Computed values

| Compound | Space group | System | Method | Remark | Result |
|---|---|---|---|---|---|
| KLaTe₂ | R3̄m | Mg substitutional on La | r²SCAN+rVV10 with HSE06 band edges | - | number of unpaired electrons in the +1 charge state 0.00; number of unpaired electrons in the 0 charge state 1; number of unpaired electrons in the -1 charge state 0.00 |
| brannerite-type ZnV₂O₆ | - | Al substitutional on Zn | r²SCAN with HSE06 band edges | further charges may be stable | number of unpaired electrons in the +1 charge state 0.00; number of unpaired electrons in the 0 charge state 1 |
| MgAl₂SiN₄ | I4̄2m | Li substitutional on Mg | r²SCAN with HSE06 band edges | further charges may be stable | number of unpaired electrons in the 0 charge state 1; number of unpaired electrons in the -1 charge state 0.00 |
| ordered W₀.₅Mo₀.₅Se₂ | P6̄m2 | Re substitutional on Mo | r²SCAN+rVV10 with HSE06 band edges | - | number of unpaired electrons in the +1 charge state 0.00; number of unpaired electrons in the 0 charge state 1 |
| chalcopyrite MgGeAs₂ | - | Ge-on-Mg antisite defect | r²SCAN with HSE06 band edges | - | number of unpaired electrons in the +2 charge state 0.00; number of unpaired electrons in the +1 charge state 1; number of unpaired electrons in the 0 charge state 0.00 |
| SrCuScS₃ | Cmcm | Cu-on-Sc antisite defect | r²SCAN with HSE06 band edges | further charges may be stable | number of unpaired electrons in the 0 charge state 2; number of unpaired electrons in the -1 charge state 1; number of unpaired electrons in the -2 charge state 0.00 |
| forsterite (Mg₂SiO₄) | Pnma | vacancy on the O sublattice, Wyckoff position 8d at (0.16, 0.53, 0.28) | r²SCAN with HSE06 band edges | further charges may be stable | number of unpaired electrons in the +2 charge state 0.00; number of unpaired electrons in the +1 charge state 1; number of unpaired electrons in the 0 charge state 0.00 |
| CuPN₂ | I4̄2d | Li substitutional on Cu | r²SCAN with HSE06 band edges | - | number of unpaired electrons in the +1 charge state 1; number of unpaired electrons in the 0 charge state 0.00 |
| ZnAl₂O₄ spinel | Fd3̄m | Zn self-interstitial | r²SCAN with HSE06 band edges | further charges may be stable | number of unpaired electrons in the +2 charge state 0.00; number of unpaired electrons in the +1 charge state 1 |
| AgMg₂InSe₄ | I4̄2m | In-on-Mg antisite defect | r²SCAN+rVV10 with HSE06 band edges | further charges may be stable | number of unpaired electrons in the +1 charge state 0.00; number of unpaired electrons in the 0 charge state 1 |
| Li₄SeO₅ | C2/c | H at an interstitial site | r²SCAN with HSE06 band edges | - | number of unpaired electrons in the +1 charge state 0.00; number of unpaired electrons in the 0 charge state 1; number of unpaired electrons in the -1 charge state 0.00 |
| Mg₄Sb₂O₉ | P3̄c1 | F substitutional on O, 12g site at (0.03, 0.35, 0.91) | r²SCAN with HSE06 band edges | - | number of unpaired electrons in the +1 charge state 0.00; number of unpaired electrons in the 0 charge state 1; number of unpaired electrons in the -1 charge state 0.00 |
| rutile (TiO₂) | - | Cl substitutional on O | r²SCAN with HSE06 band edges | further charges may be stable | number of unpaired electrons in the +1 charge state 0.00; number of unpaired electrons in the 0 charge state 1 |
| 2H-SiC | P63mc | B on C's site | r²SCAN with HSE06 band edges | - | number of unpaired electrons in the 0 charge state 1; number of unpaired electrons in the -1 charge state 0.00 |
| zinc-blende MgTe | - | vacancy on the Mg sublattice | r²SCAN+rVV10 with HSE06 band edges | - | number of unpaired electrons in the -1 charge state 1; number of unpaired electrons in the -2 charge state 0.00 |
| Sr₅Mo₂N₇ | P1̄ | Si substitutional on N, Wyck. 2i, x/a = 0.03, y/b = 0.55, z/c = 0.82 | r²SCAN with HSE06 band edges | - | number of unpaired electrons in the +1 charge state 0.00; number of unpaired electrons in the 0 charge state 1; number of unpaired electrons in the -1 charge state 0.00 |